DFT results

Li6TaSe4Br3 (R3, no. 146) by DFT-r2SCAN → density 3.67 g/cm³, energy above competing phases 6 meV/atom, cohesive energy 3.67 eV/atom